Computed values

cubic Au1 Co7 (No. 225) by MACE-MPA-0 (machine-learned potential) -> lowest optical phonon at the zone centre (negative if imaginary) 74.07 cm⁻¹
Na3YP2O8 (C2/m) by r2SCAN+D3(BJ)-ATM (remark: doubtful) -> hole mass (harmonic mean over directions) 3.542 m_e
rhombohedral Co3 Nb1 Ni1 Ta1 (No. 160) by PBEsol (remark: without LO-TO splitting) -> highest zone-center phonon 387 cm⁻¹
BaCuGaSn2 (I4mm) by WC -> volume 24.3 Å³ per atom
triclinic F1 Lu1 Mo1 O4 (No. 2) by r2SCAN -> volume 15.7 Å³ per atom
HfTiN2S (I4mm), +1% biaxial strain in the (001) plane, other dimensions held by LC-ωPBE+SOC -> theoretical smallest direct gap 6.471 eV, energy relative to the unstrained cell 3.592 meV/atom, mean in-plane stress, positive in tension 3.165 GPa
SrMgZnAl (F-43m), at 1.5 GPa by PBEsol (remark: without LO-TO splitting) -> highest zone-center phonon 232 cm⁻¹
orthorhombic Cs1 F7 Lu1 Sc1 (No. 38) by r2SCAN -> static dielectric constant 8.5
ilmenite-type ZnSnO3, +3.6% strain along [0001], no Poisson relaxation by r2SCAN -> energy relative to the unstrained cell 9.990 meV/atom, uniaxial stress, positive in tension 7.583 GPa
trigonal Mo2 Se2 Te4 W1 (No. 156), ε_biax = -2% in the (0001) plane by r2SCAN+rVV10 -> energy relative to the unstrained cell 11.29 meV/atom, mean in-plane stress, positive in tension -3.792 GPa
In2AlGaB2As6 (P1), on the lattice of In2AlGaB2P6 by PBEsol (remark: without LO-TO splitting) -> highest zone-center phonon 704 cm⁻¹
zinc-blende GeC (No. 216) by AFQMC -> bulk modulus 189 GPa
CrAg3Se4 (P-43m) by PET-OMat-S (machine-learned potential) -> shear modulus (Hill average) 6.22 GPa, Young's modulus (Hill average) 16.85 GPa, elastic constant C11 31.73 GPa, elastic constant C12 13.01 GPa, elastic constant C44 4.71 GPa, Poisson's ratio (Hill average) 0.354
tetragonal Ag2 Mg1 Si1 Te4 (No. 82) by PBEsol -> volume 30.3 Å³ per atom
Nb4ZnC2S (P-6m2) by r2SCAN -> formation energy -0.72 eV per atom
tetragonal H4 K1 N1 S4 W1 (No. 82) by GW (G0W0 from r2SCAN) -> theoretical smallest direct gap 3.906 eV
hexagonal Cs1 Rb1 Sc2 Te4 (No. 187) by PBEsol (remark: doubtful) -> mean electronic relative permittivity 8.431, long-wavelength refractive index (mean over directions) 2.904
inverse perovskite Sr3NSb by SevenNet-l3i5 (machine-learned potential) -> volume 28.5 Å³ per atom
tetragonal Ca1 Ga1 N3 Sr2 (No. 123), +1.8% shear deformation between [110] and [001] by r2SCAN+D4 (remark: doubtful: the gap is so narrow that the bands may be crossed or inverted) -> theoretical smallest direct gap 0.029 eV
tetragonal Ba1 Ge1 Mn1 (No. 129), -3% (100) biaxial strain, out-of-plane dimension fixed by PBEsol+DMFT -> largest lasting moment of a d shell in the paramagnet 3.479 μB, largest instantaneous moment of a d shell 3.640 μB
rhombohedral Ga1 In1 N4 Sc2 (No. 160), uniaxially strained by +0.8% along [0001] by AM05 -> theoretical smallest direct gap 1.317 eV
tetragonal Pt2 W1 (No. 139) by LDA (remark: doubtful: the average over energy may be far from the value at the Fermi level itself, and can even change the other way) -> density of states within about 0.2 eV of the Fermi level 0.573 states/eV per atom
rhombohedral ordered MgSe0.25Te0.75 (No. 160), ε_biax = -2.4% in the (0001) plane by evGW0@r2SCAN -> theoretical band gap 3.56 eV
BaLa (P-6m2), on the lattice of BaSr by GAM -> density of states within about 0.2 eV of the Fermi level 6.976 states/eV per atom, mean Fermi velocity 0.610 10⁵ m/s